{"compound": "monoclinic zirconia", "system": "defect pair of a Nb dopant on a Zr site and a Ga dopant on a Zr site (Nb_Zr–Ga_Zr), charge +1, spin 1/2, about C1 symmetry, nucleus: Zr with 7 O at 2.04 to 2.31 Å, 2.31 Å from the atom with the most spin", "method": "DD-PBE0 on HSE06 geometries", "remark": "a lower, rearranged state exists; the isotropic part is numerically unsure by about 3 MHz; the isotropic part lacks core polarization", "⁹¹Zr isotropic hyperfine coupling constant [MHz]": 9.31}
{"compound": "HfZrO4", "space_group": "Pc", "system": "Al on Hf's site next to F on O's site, polar orthorhombic phase, Hf and Zr in alternate (001) planes, charge -1, spin 1/2, on the O site with 2 Hf and 1 Zr at a mean 2.11 Å, about C1 symmetry, nucleus: Zr with 7 O at 2.04 to 2.30 Å, 3.55 Å from the atom with the most spin", "method": "PBEsol on HSE06 geometries", "remark": "hardly checked against measurements for such a metal; much of the isotropic part may be the PAW potential's error; the isotropic part is numerically unsure by about 3 MHz; the orbital term is left out, and may be large; the isotropic part lacks core polarization", "⁹¹Zr isotropic hyperfine coupling constant [MHz]": -7.01}